DFT results

We ran HSE06 at r2SCAN's lattice on In on Ga's site next to interstitial F in wurtzite GaN (P63mc) (charge -1, Cs symmetry, local vibrational mode: the 2nd highest of 7 found about its light atoms, mostly of atoms other than the defect's F) (remark: further local modes may be missing) and found that its harmonic wavenumber is 824 cm-1.

When the band of the symmetric C-H stretch of CH3 bonded to three Mo (one mode per cell) at the reacting site before the step Me* + H* → CH4 (earlier: CH4 dissociates at a bond to H) on clean (110) surface of molybdenum (1.1 nm² per periodic cell) is calculated with rev-vdW-DF2 (remark: such values missed their lab check in r2SCAN+rVV10), the harmonic wavenumber is 2661 cm-1.

We ran DFT-PBEsol on the band of the umbrella of CH3 bonded to C (one mode per cell) at the reacting site before the step O-H* + O-ZnEt* → (O)2Zn* + C2H6 (earlier: ZnEt2 binds at O-H and loses Et as C2H6) on a-InGaZnO4 terminated by OH at an areal density of 6.9 nm⁻² (1.2 nm² per periodic cell) (remark: such values missed their lab check in r2SCAN+rVV10; one small patch, and a learned potential made the glass) and found that its harmonic wavenumber is 1337 cm-1.

We ran DFT-r2SCAN on the (P_{In} + P_{In}) complex in zinc-blende InP (F-43m, #216) (charge -2, C1 symmetry, local vibrational mode: the 3rd highest of 10 found about its light atoms, mainly a stretch of P-P) (remark: further local modes may be missing) and found that its harmonic wavenumber is 421 cm-1 and its harmonic wavenumber (64-site cell, one k-point) is 420 cm-1.

We ran HSE06-D3(BJ) on the band of the bend of NH bonded to three Al (the higher in wavenumber of 2 such; one mode per cell) at the reacting site after the step O-H* + HfCl4 → O-HfCl3* + HCl on AlN(10-10) with all Al on-top sites singly occupied by OH and all N on-top sites by H (0.9 nm² per periodic cell) (remark: the product may have lower forms) and found that its harmonic wavenumber is 1033 cm-1.

When the band of the symmetric Si-H stretch of SiH2 bonded to two Si (one mode per cell) at the reacting site after the step Si2H6(g) → Si2H5* + H* (at two neighbouring top atoms (bare Si and bare Si)) on Si(111) covered with hydrogen except at the reacting site (1.2 nm² per periodic cell) is calculated with rev-vdW-DF2 (remark: the product may have lower forms), the harmonic wavenumber is 2103 cm-1.

We ran r2SCAN+rVV10 on a loss peak (mostly the O-H stretch of OH bonded to Ru and Si) in the infrared difference spectrum (after less before, reacting groups only, field normal to the surface, 20 cm-1 line width) of the step O-Ru(EtCp)* + N2H4 → O-Ru(NHNH2)* + EtCpH (earlier: Ru(EtCp)(dmpd) binds at O-H and loses dmpd as Hdmpd; dmpd = 2,4-dimethylpentadienyl) on (101)-oriented alpha-cristobalite SiO2 with 4.9 Q3 Si-OH surface sites per nm² (1.6 nm² per periodic cell) (remark: such values missed their lab check in r2SCAN+rVV10; the product may have lower forms) and found that its harmonic wavenumber is 3789 cm-1.

We ran DFT-r2SCAN on the (F_{i} + Na_{Ca}) complex in cubic CaF2 (charge 0, Cs symmetry, local vibrational mode: the 3rd highest of 3, an asymmetric Na-F-Ca stretch) (remark: the structure may be metastable in r2SCAN; the structure changed as it relaxed; less sure, as it changed much in a smaller cell; may lie within the host's longitudinal optical band) and found that its harmonic wavenumber is 448 cm-1.

We ran rev-vdW-DF2 on the band of the symmetric C-H stretch of CH3 bonded to Si (3 modes per cell) at the reacting site after the step S-H* + SiMe3(NMe2) → S-SiMe3* + HNMe2 on H2S-covered zinc-blende ZnS(110) (one molecule per topmost Zn, degree of dissociation into SH and H equal to 1/3) (1.2 nm² per periodic cell) (remark: the product may have lower forms) and found that its harmonic wavenumber (intensity-weighted mean) is 2933 cm-1.

When the (N_{O} + C_{O}) complex in polar orthorhombic HfO2 (Pca21, #29) (charge +3, at a 3-fold site of O, C1 symmetry, local vibrational mode: the 2nd highest of 2) is calculated with PBEsol at r2SCAN's lattice (remark: its lab check passed, but had no case like this; the structure may be metastable in r2SCAN), the harmonic wavenumber is 845 cm-1.

We ran RPBE at r2SCAN's lattice on an O_{P} center in cubic GaP (charge -1, Cs symmetry, local vibrational mode: the only one) and found that its harmonic wavenumber (64-site cell, one k-point) is 520 cm-1.

We ran r2SCAN+rVV10 on the band of the wag of BH2 bonded to two Ge (one mode per cell) at the reacting site after the step BH3(g) → BH2* + H* (at the two atoms of one dimer (bare Ge and bare Ge)) on adsorbate-free Ge(001)-(2x1) (2.6 nm² per periodic cell) (remark: other bonds also changed, which the equation doesn't show; the product may have lower forms) and found that its harmonic wavenumber is 749 cm-1 and its harmonic wavenumber with D in place of H is 612 cm-1.

We ran DFT-PBEsol on the band of the rock of CH3 bonded to O (4 modes per cell) at the reacting site after the step O-H* + SiPh(OMe)3 → O-SiPh(OMe)2* + MeOH on hydroxylated α-Al2O3(0001) (15.3 bridging OH/nm²) (1.4 nm² per periodic cell) (remark: such values missed their lab check in r2SCAN+rVV10; the product may have lower forms) and found that its harmonic wavenumber (intensity-weighted mean) is 1158 cm-1.

When the band of the symmetric Ru-C stretch of CH3 bonded to three Ru (one mode per cell) at the reacting site before the step Me* + H* → CH4 (earlier: CH4 dissociates at a bond to H) on clean (0001) surface of ruthenium (1.0 nm² per periodic cell) is calculated with r2SCAN+rVV10 (remark: such values missed their lab check in r2SCAN+rVV10), the harmonic wavenumber is 385 cm-1 and the harmonic wavenumber with D in place of H is 365 cm-1.

When the band of the antisymmetric deformation of CH3 bonded to Al and Rh (mixed with the antisymmetric deformation of CH3 bonded to Al; the higher in wavenumber of 2 such; one mode per cell) at the reacting site before the step Cl* + AlMe2* → AlMe2Cl (earlier: AlMe2Cl monomer dissociates at its bond to Cl) on bare Rh(111) (1.0 nm² cell) is calculated with DFT-PBEsol (remark: such values missed their lab check in r2SCAN+rVV10), the harmonic wavenumber is 1374 cm-1.

When C on S's site next to Se on S's site in 2H-MoS2 (P63/mmc) (2H polytype, at the measured lattice, charge 0, C3v symmetry, local vibrational mode: the 2nd highest of 3) is calculated with DFT-HSE06, the harmonic wavenumber is 591 cm-1.

We ran PBEsol at r2SCAN's lattice on Cl on Te's site next to a vacancy of Zn in ZnTe (F-43m) (charge -1, C3v symmetry, local vibrational mode: the only one, mostly of atoms other than the defect's Cl, in a phonon gap) (remark: its lab check passed, but had no case like this) and found that its harmonic wavenumber (64-site cell, one k-point) is 145 cm-1.

We ran DFT-PBEsol on the band of the antisymmetric N-H stretch of hydrogen-bonded NH2 bonded to Si (6 modes per cell) at the reacting site before the step N-H* + HfCl4 → N-HfCl3* + HCl on β-Si3N4(10-10) with 4.5 NH2 and 4.5 NH per nm² (1.3 nm² cell) (remark: such values missed their lab check in r2SCAN+rVV10) and found that its harmonic wavenumber (intensity-weighted mean) is 3439 cm-1.

When the (S_{O} + Na_{Zn}) complex in wurtzite ZnO (charge +3, C1 but nearly Cs symmetry, local vibrational mode: the 3rd highest of 6 found about its light atoms, mostly of atoms other than the defect's S, in a phonon gap) is calculated with DFT-r2SCAN (remark: its lab check passed, but had no case like this; further local modes may be missing), the harmonic wavenumber is 350 cm-1 and the harmonic wavenumber (³⁴S in place of ³²S at the defect's S) is 350 cm-1.

We ran r2SCAN+rVV10 on the band of the bend of CH bonded to two C and Co (the 5th highest in wavenumber of 6 such; 2 modes per cell) at the reacting site after the step CoCp(CO)2 → Co(C5H5)(CO)* + CO* on clean (111) surface of iridium (1.0 nm² per periodic cell) (remark: such values missed their lab check in r2SCAN+rVV10; the product may have lower forms) and found that its harmonic wavenumber (intensity-weighted mean) is 950 cm-1 and its harmonic wavenumber with D in place of H is 760 cm-1.

When the band of the bend of OH bonded to Hf and two La (the 2nd highest in wavenumber of 4 such; one mode per cell) at the reacting site before the step O-HfCl3* + H2O → O-HfCl2(OH)* + HCl (earlier: HfCl4 binds at O-H and loses Cl as HCl) on hydroxylated hexagonal La2O3(0001), with 10.0 OH per nm² (1.2 nm² cell) is calculated with r2SCAN+rVV10 (remark: such values missed their lab check in r2SCAN+rVV10; one of several forms of this termination), the harmonic wavenumber is 789 cm-1 and the harmonic wavenumber with D in place of H is 578 cm-1.

When the (Vac_{In} + Si_{Ga}) complex in CuAu-type In0.5Ga0.5As (In and Ga in alternate (001) planes (the real alloy is mostly random), charge 0, C1 symmetry, local vibrational mode: the highest of 3) is calculated with DFT-r2SCAN (remark: a nearby empty level may soften the modes too much), the harmonic wavenumber is 353 cm-1, the harmonic wavenumber (64-site cell, one k-point) is 359 cm-1 and the harmonic wavenumber (³⁰Si in place of ²⁸Si at the defect's Si) is 344 cm-1.

We ran r2SCAN+rVV10 on the band of the P-H stretch of PH bonded to Ga, In and P (one mode per cell) at the reacting site before the step Zn(CH3)2(g) + H* → ZnCH3* + CH4(g) (at a surface P atom; with one H on each dimer) on H-covered In0.5Ga0.5P(001)-2×2 (1.3 nm² cell) and found that its harmonic wavenumber is 2398 cm-1, its anharmonic wavenumber (Morse estimate) is 2305 cm-1 and its harmonic wavenumber with D in place of H is 1723 cm-1.

When the (H_{i} + Ca_{La}) complex in rhombohedral AlLaO3 (charge 0, C1 symmetry, local vibrational mode: the 2nd highest of 3, a bend or wag of H across its bond to O) is calculated with DFT-r2SCAN, the harmonic wavenumber is 1110 cm-1.